{"compound": "Y6Fe3Ni", "space_group": "No. 8", "method": "r²SCAN", "formation energy [eV per atom]": 0.0}
{"compound": "CuGaMoO5", "space_group": "No. 2", "method": "r²SCAN", "formation energy [eV per atom]": -1.8}
{"compound": "Sr3Mn2Sc2As2O5", "space_group": "No. 139", "method": "HSE", "formation energy [eV per atom]": -2.5}
{"compound": "Sb2B3N3Te3", "space_group": "No. 150", "method": "r2SCAN+rVV10", "formation energy [eV per atom]": -0.8}